Computed values

tetragonal TaZnNO2 (I4/mcm) | r²SCAN | electron effective mass 0.17 m₀
tetragonal AlAgCa2S4 (I-42m) | PBEsol | direction-averaged hole mass mh (harmonic mean) 1.815 m₀ | Hill shear modulus 4.95 GPa | isotropic Young's modulus in the Voigt–Reuss–Hill (VRH) scheme 14.40 GPa | single-crystal elastic constant C11 57.47 GPa | single-crystal elastic constant C12 49.87 GPa | single-crystal elastic constant C13 47.84 GPa
Ta4Pt3 (P6/mmm) | PET-OMat-S (machine-learned potential) | formation energy per atom -0.5 eV per atom
hexagonal AlGaIn2O6 (P-6m2), +0.8% (0001) biaxial strain | r²SCAN | atomic volume 11 Å³/atom
monoclinic W2HfC2 (C2/m) | PET-OMat-S (machine-learned potential) | atomic volume 13 Å³/atom
cubic argon (Ar) (Pm-3n), at 3 GPa | r2SCAN+D3(BJ) (remark: without LO-TO splitting) | maximum zone-center phonon frequency (no LO-TO splitting) 213 1/cm
monoclinic PbSn2Ca3Se6 (C2/m) | evGW0@r2SCAN | computed band gap 0.2 eV
InGa3AlP5 (Cm) | r2SCAN-L | direction-averaged hole mass mh (harmonic mean) 0.427 m₀
rhombohedral TlGeI3 (R-3) | HISS | lowest optical-branch frequency at the BZ center (negative for an imaginary mode) 14.46 1/cm
Ga4AlPAs4 (R3m) | PBEsol (remark: doubtful) | average ε∞ 12.34 | static refractive index n(0) averaged over directions 3.513
orthorhombic InBiCa2S5 (Cmc2_1) | r²SCAN | formation energy per atom -1.4 eV per atom
orthorhombic Y2S2Se (Immm) | PBEsol | elastic Debye temperature θD 284.4 K